Computed values

Ga5P3As2 (space group R3m)
functional: DFT (PBE)
calculated smallest valence-to-conduction band gap at the same k-point: 0.844 eV
measured: GaP0.6As0.4 (alloy, F-43m): smallest direct gap = 2.16 eV (polycrystal, 1e+17 carriers per cm³, 300 K, electroreflectance)

Pb3C2Ge (space group P3m1)
functional: rev-vdW-DF2
volume: 23 Å³ per atom

RbMg4ScAs4 (space group P2/m)
functional: HSE03
calculated energy gap: 0.9 eV

TiSiO4 (space group Cmmm), -1% biaxial strain parallel to (001)
functional: DFT (PBEsol)
E(ε) − E(0): 2.909 meV/atom
average in-plane stress (tensile positive): -4.728 GPa

Co2Pt3Si10 (space group I4/mmm), pressure: 3 GPa
functional: r2SCAN meta-GGA
volumetric change: -1.603 %

BaFe2ZrO6 (space group P4/mmm)
functional: rigid-ion Morse (force field)
second-order elastic constant C11: 221.3 GPa
second-order elastic constant C12: 191.4 GPa
second-order elastic constant C13: 97.96 GPa
second-order elastic constant C33: 312.1 GPa
second-order elastic constant C44: -161.3 GPa

B4NPAs2 (space group Pmm2)
functional: PBE+D3(BJ)
unit-cell edge length a: 3.127 angstrom
b: 6.853 angstrom
c lattice constant: 5.460 angstrom
calculated density: 3.378 g/cm3
mean nearest-neighbor separation: 1.726 angstrom

6H-ZnS (space group P63mc), starting from P63mc structure 2
functional: RPBE
remark: doubtful: it includes the strain energy of another functional's geometry
ΔE relative to P63mc (form 1): 0.55 meV/atom